DFT results

Task: estimate the rev-vdW-DF2 result for *CH$_{2}$CHCHCH$_{2}$O → *CH$_{2}$CHCHCH$_{2}$ + *O over Ru(10$\bar{1}$5) (remark: this method missed its lab check).
Answer: reaction barrier measured from the adsorbed reactant 0.82 eV

Q: What does r2SCAN+rVV10//rev-vdW-DF2 give for *MoCl$_{5}$ → *MoCl$_{4}$ + *Cl over Mo(110) (remark: the same calculation in rev-vdW-DF2 missed its lab check; the path may rise further; it probably has a faster way to split; only an estimate, as no saddle converged; further bonds break past the saddle)?
A: The reaction barrier measured from the adsorbed reactant is 0.11 eV and the E$_{a}$,app (from the gas-phase reactant) is -6.84 eV.

Q: What does r2SCAN+rVV10//rev-vdW-DF2 give for the decomposition of surface-bound HCOOH to surface-bound CHOH and O on Rh(111) with 3.0 coadsorbed CH$_{2}$CHCH$_{2}$ per nm² (periodic surface cell of 1.01 square nanometres) (remark: the same calculation in rev-vdW-DF2 missed its lab check on clean surfaces' barriers; the slab's lower magnetic state isn't used)?
A: The reaction barrier measured from the adsorbed reactant is 0.83 eV, the reverse reaction barrier with respect to separately adsorbed products is 0.82 eV, the E$_{a}$,app (from the gas-phase reactant) is 0.10 eV and the transition-state energy relative to that on the clean surface, both referenced to the gas phase is -0.01 eV.